First-principles data

According to r²SCAN+rVV10 on rescaled r²SCAN geometries, the bound Cl–vacancy pair, with the vacancy on the Pt site, in platinum dialuminide in Fm3̄m, cubic (Cl next to 8 Al) (remark: not checked against measurements; a lower, broken-up form of the interstitial isn't counted) has a vacancy trapping energy of interstitial chlorine neglecting zero-point energy (positive when trapping is favorable) of 4.09 eV and a Cl–vacancy binding energy (relative to interstitial Cl, positive for attraction, with r2SCAN ZPE correction) of 4.10 eV.

According to DFT-r2SCAN, the bound Cl–vacancy pair, with the vacancy on the Rh site, in rhodium aluminide in Pm3̄m, cubic (Cl next to 8 Al and 5 Rh) (remark: not checked against measurements; the small cell strains the interstitial, raising its energy) has a vacancy trapping energy of interstitial chlorine neglecting zero-point energy (positive when trapping is favorable) of 4.34 eV and an E_b of interstitial Cl to the vacancy (with ZPE, E_b > 0 for attraction) of 4.38 eV.

According to PBEsol on rescaled r²SCAN geometries, the bound Cl–vacancy pair, with the vacancy on the Zr site, in zirconium nitride in Fm3̄m, cubic (Cl next to 6 N and 4 Zr) (remark: not checked against measurements; the small cell strains the interstitial, raising its energy) has a vacancy trapping energy of interstitial chlorine neglecting zero-point energy (positive when trapping is favorable) of 3.55 eV and a Cl–vacancy binding energy (relative to interstitial Cl, positive for attraction, with r2SCAN ZPE correction) of 3.57 eV.

According to PBEsol on rescaled r²SCAN geometries, Cl trapped at a vacancy in Ta in Im-3m (Cl next to 5 Ta) (remark: not checked against measurements) has a vacancy trapping energy of interstitial chlorine neglecting zero-point energy (positive when trapping is favorable) of 3.34 eV and a Cl–vacancy binding energy (relative to interstitial Cl, positive for attraction, with r2SCAN ZPE correction) of 3.37 eV.